Calculated properties

## Zr3Si2 (P4/mbm), on the lattice of La3Si2
GGA-PBE results
mean density of states in a window of roughly ±0.2 eV centred on EF: 1.253 states/eV per atom

## NbTiN2 (P4/mmm, #123), +2.4% equibiaxial strain in (110)
LDA results
mean density of states in a window of roughly ±0.2 eV centred on EF: 0.487 states/eV per atom
mean Fermi velocity ⟨vF⟩: 7.282 10⁵ m/s
energy difference ΔE with respect to the unstrained lattice: 26.79 meV per atom
avg. in-plane stress (+ = tension): 17.33 GPa

## TiS (R-3m, #166)
GGA-PBEsol results
mean density of states in a window of roughly ±0.2 eV centred on EF: 0.792 states/eV per atom

## CoSc3BC3 (Cm, #8), +1.5% strain along the [100] axis, no transverse cell relaxation
GGA-PBE results
mean density of states in a window of roughly ±0.2 eV centred on EF: 0.432 states/eV per atom
energy difference ΔE with respect to the unstrained lattice: 2.189 meV per atom
uniaxial tensile stress (negative in compression): 4.288 GPa

## NiRu (C2/m, #12)
GGA-PBEsol results
mean density of states in a window of roughly ±0.2 eV centred on EF: 1.185 states/eV per atom
mean Fermi velocity ⟨vF⟩: 3.257 10⁵ m/s
ħω_p (directional average): 5.995 eV
orientation-averaged ρλ product: 5.621 10⁻¹⁶ Ω m²

## Zr4HfN5 (Immm, #71)
LDA results
mean density of states in a window of roughly ±0.2 eV centred on EF: 0.302 states/eV per atom

## MoNbO4, atomically thin sheet, in-plane εxx = εyy = +3.6%
GGA-PBE results
remark: doubtful
mean density of states in a window of roughly ±0.2 eV centred on EF: 0.305 states/eV per atom

## TcOsO6 (P4/mmm, #123)
GGA-PBEsol results
mean density of states in a window of roughly ±0.2 eV centred on EF: 0.297 states/eV per atom

## PbSrH4 (P-6m2, #187)
WC results
remark: doubtful
mean density of states in a window of roughly ±0.2 eV centred on EF: 0.049 states/eV per atom

## rhombohedral Bi (R-3m), +3% shear strain between [0001] and [11-20]
WC results
remark: doubtful: the average over energy may be far from the value at the Fermi level itself, and can even change the other way
mean density of states in a window of roughly ±0.2 eV centred on EF: 0.087 states/eV per atom

## CdLiH2 (P4/mmm, #123), at p = 10 GPa
LDA results
mean density of states in a window of roughly ±0.2 eV centred on EF: 0.143 states/eV per atom

## L12 PtFe3
r²SCAN results
mean density of states in a window of roughly ±0.2 eV centred on EF: 0.983 states/eV per atom
degree of spin polarisation around EF: -70.58 %
largest local magnetic moment (spin contribution): 3.058 μB
expt.: ordered moment 2.7 μB (Cu3Au type, for Fe, 4.2 K, atomically ordered)